We ran DFT (r2SCAN) on tetragonal Mn-Fe-Ni compound MnFe2Ni9 (P4/mmm, #123) and found that its plasma frequency is 6.07 eV, its rms Fermi velocity is 5.81 ×10⁵ m/s, its resistivity times mean free path is 9.86 ×10⁻¹⁶ Ω m², its lowest plasma frequency is 6.03 eV, its highest plasma frequency is 6.09 eV and its resistivity times mean free path along best axis is 9.62 ×10⁻¹⁶ Ω m².
We ran DFT (r2SCAN) on cubic Tm-Zn compound Tm6Zn23 (Fm-3m, #225) and found that its plasma frequency is 3.42 eV, its rms Fermi velocity is 5.04 ×10⁵ m/s and its resistivity times mean free path is 22.9 ×10⁻¹⁶ Ω m².
When tetragonal Pd-Cu-Ag-Au compound PdCuAgAu (P4mm, #99) is calculated with DFT (r2SCAN), the plasma frequency is 6.87 eV, the rms Fermi velocity is 10.2 ×10⁵ m/s, the resistivity times mean free path is 11.1 ×10⁻¹⁶ Ω m², the lowest plasma frequency is 6.74 eV, the highest plasma frequency is 7.14 eV and the resistivity times mean free path along best axis is 11.1 ×10⁻¹⁶ Ω m².
We ran DFT (r2SCAN) on triclinic V-Ni-Pt compound VNi4Pt4 (P1, #1) and found that its plasma frequency is 3.01 eV, its rms Fermi velocity is 2.14 ×10⁵ m/s, its resistivity times mean free path is 13.6 ×10⁻¹⁶ Ω m², its lowest plasma frequency is 2.76 eV, its highest plasma frequency is 3.25 eV and its resistivity times mean free path along best axis is 12.1 ×10⁻¹⁶ Ω m².